Computed values

crystal, case, method, remark, quadrupolar coupling constant CQ of ¹¹⁵In [MHz], local spin population from Voronoi analysis [electrons]
bixbyite diindium trioxide, "Mg–Ge defect pair (Mg_In–Ge_In), charge +1, spin 1/2, on the In site with 6 O at a mean 2.18 Å and the In site with 6 O at a mean 2.19 Å, about C1 symmetry, nucleus: In with 5 O at 2.09 to 2.19 Å, 2.6 Å from the atom with the most spin", DD-PBE0 on HSE06 geometries, "a lower, rearranged state exists", -137, -0.003